FrRbSb$_{3}$ [Fmmm], neutral V$_{\mathrm{Sb}}$ defect (site 1 of 2), relative to the pure elements, supercell of 30 atoms | HSE06 (remark: doubtful: it includes the strain energy of another functional's geometry) | formation energy 1.49 eV
PbSn$_{2}$S$_{2}$Se [P2$_{1}$], neutral V$_{\mathrm{Sn}}$ defect, relative to the pure elements, supercell of 24 atoms | rev-vdW-DF2 (remark: doubtful: it includes the strain energy of another functional's geometry) | formation energy 1.37 eV
Ca2ScPt7P3 [I-4m2], neutral Pt-on-P antisite (4-fold site), 26-atom cell, from the pure elements | PBEsol | formation energy 3.29 eV
CaAuZn3 [C2/c], neutral Ca vacancy, 30-atom cell, from the pure elements | r²SCAN+SOC (remark: doubtful: it includes the strain energy of another functional's geometry) | formation energy 2.86 eV
Sc$_{3}$InAl$_{2}$N$_{6}$ [C2/m], neutral V$_{\mathrm{N}}$ defect (next to 3 Al and 3 Sc), relative to the pure elements, supercell of 36 atoms | LDA (remark: doubtful: it includes the strain energy of another functional's geometry) | formation energy 4.37 eV
Ba$_{2}$ScTaO$_{6}$ [P4/mmm], neutral O$_{\mathrm{i}}$ defect, relative to the pure elements, supercell of 40 atoms | PBEsol | formation energy 0.66 eV
Sc2MnS4 [Fd-3m], neutral Mn-on-Sc antisite, 28-atom cell, from the pure elements | r2SCAN (remark: not the ground state) | formation energy 3.70 eV
Nb$_{2}$WSe$_{2}$Te$_{4}$ [P3m1], neutral V$_{\mathrm{Nb}}$ defect (site 2 of 2), relative to the pure elements, supercell of 36 atoms | r²SCAN+rVV10 | formation energy 2.45 eV
Co$_{5}$PtAl$_{6}$ [Cmmm], neutral V$_{\mathrm{Co}}$ defect (site 2 of 3), relative to the pure elements, supercell of 36 atoms | PBEsol | formation energy 1.02 eV
MnFePd$_{3}$Ni$_{3}$ [P4mm], neutral Fe$_{\mathrm{Ni}}$ defect (next to 2 Fe, 2 Mn, 6 Ni and 2 Pd), relative to the pure elements, supercell of 32 atoms | r2SCAN | formation energy 0.19 eV
In4Al3PAs6 [R3m], neutral As vacancy (site 4 of 6), 42-atom cell, from the pure elements | HSE06 (remark: doubtful: it includes the strain energy of another functional's geometry) | formation energy 2.78 eV
V$_{3}$WMn$_{4}$ [Pmmm], neutral Mn$_{\mathrm{V}}$ defect (14-fold site), relative to the pure elements, supercell of 32 atoms | PBEsol | formation energy 0.77 eV
Tl$_{2}$PbHfSe$_{4}$ [C2/c], neutral V$_{\mathrm{Pb}}$ defect, relative to the pure elements, supercell of 32 atoms | r²SCAN+SOC (remark: doubtful: it includes the strain energy of another functional's geometry) | formation energy 2.33 eV
Nb$_{4}$Ru$_{5}$Zn [P4/mmm], neutral Nb$_{\mathrm{Ru}}$ defect (next to 8 Nb and 6 Ru), relative to the pure elements, supercell of 40 atoms | r²SCAN+D3(BJ)-ATM | formation energy -0.36 eV
Hf5Mo5Ge6 [P321], neutral Mo vacancy (13-fold site), 32-atom cell, from the pure elements | OFR2 (remark: doubtful: it includes the strain energy of another functional's geometry) | formation energy 1.07 eV
TiNb$_{15}$ [Pm-3m], neutral V$_{\mathrm{Nb}}$ defect (site 4 of 4), Nb-rich environment, 32 atoms per supercell | rMS-RPBEl (remark: doubtful: it includes the strain energy of another functional's geometry) | formation energy 2.72 eV
AcMoGeO$_{6}$ [P312], neutral Ge$_{\mathrm{i}}$ defect, relative to the pure elements, supercell of 27 atoms | PBEsol (remark: doubtful) | formation energy 2.53 eV
Au$_{2}$AgAl [P4/mmm], neutral Ag$_{\mathrm{Au}}$ defect, relative to the pure elements, supercell of 32 atoms | r2SCAN | formation energy 0.34 eV
La$_{2}$CoCuO$_{6}$ [R-3], neutral Co$_{\mathrm{Cu}}$ defect, relative to the pure elements, supercell of 40 atoms | r2SCAN (remark: doubtful: the cells may be in different spin or electronic states, so their differences needn't come from the stated change) | formation energy -1.33 eV
SrRuSi$_{3}$ [I4mm], neutral V$_{\mathrm{Si}}$ defect (4-fold site), relative to the pure elements, supercell of 25 atoms | r²SCAN+SOC (remark: doubtful: it includes the strain energy of another functional's geometry) | formation energy 2.01 eV
Hf2Zr4CN5 [Pmmm], neutral Zr vacancy (site 1 of 3), 48-atom cell, from the pure elements | PBEsol (remark: doubtful) | formation energy 4.68 eV
Fe$_{4}$Co$_{3}$NiB$_{4}$ [Amm2], neutral V$_{\mathrm{Fe}}$ defect (site 2 of 3), relative to the pure elements, supercell of 36 atoms | r2SCAN | formation energy 2.06 eV
half-Heusler MgPtSn, neutral Mg$_{\mathrm{i}}$ defect, relative to the pure elements, supercell of 24 atoms | PBEsol | formation energy -0.27 eV
Ca$_{2}$Au$_{4}$AgGa$_{3}$ [P-4m2], neutral Ga$_{\mathrm{i}}$ defect, relative to the pure elements, supercell of 30 atoms | optPBE-vdW (remark: doubtful: it includes the strain energy of another functional's geometry) | formation energy 0.93 eV
SrPdPO$_{5}$ [C2/c], neutral V$_{\mathrm{O}}$ defect (site 3 of 3), relative to the pure elements, supercell of 32 atoms | r2SCAN | formation energy 3.66 eV
FrMnO$_{6}$At [P312], neutral Mn$_{\mathrm{i}}$ defect, relative to the pure elements, supercell of 27 atoms | HSE06 (remark: not the ground state; doubtful: it includes the strain energy of another functional's geometry) | formation energy 0.61 eV
Pd$_{3}$As [P1], neutral V$_{\mathrm{As}}$ defect, Pd-rich environment, 32 atoms per supercell | r²SCAN+rVV10 (remark: doubtful: it includes the strain energy of another functional's geometry) | formation energy 1.07 eV
Mn$_{3}$WO$_{6}$ [R-3], neutral Mn$_{\mathrm{i}}$ defect, relative to the pure elements, supercell of 40 atoms | PBEsol (remark: not the ground state; doubtful: the cell isn't fully relaxed) | formation energy 2.74 eV
Pd$_{6}$CuGa [P4/mmm], neutral N$_{\mathrm{i}}$ defect, relative to the pure elements, supercell of 32 atoms | PBEsol | formation energy 1.82 eV
Ga$_{5}$AlAs$_{6}$ [P31m], neutral Ga$_{\mathrm{As}}$ defect (site 2 of 3), relative to the pure elements, supercell of 36 atoms | HSE06 (remark: doubtful: it includes the strain energy of another functional's geometry) | formation energy 2.96 eV
Zr$_{2}$TiNi$_{9}$ [P4/mmm], neutral V$_{\mathrm{Zr}}$ defect, relative to the pure elements, supercell of 48 atoms | PET-OMat-S (machine-learned potential) | formation energy 3.04 eV
Pb$_{4}$Cd$_{3}$S$_{7}$ [Cm], neutral V$_{\mathrm{Cd}}$ defect (site 3 of 3), relative to the pure elements, supercell of 42 atoms | r²SCAN+rVV10 (remark: doubtful: it includes the strain energy of another functional's geometry) | formation energy 2.76 eV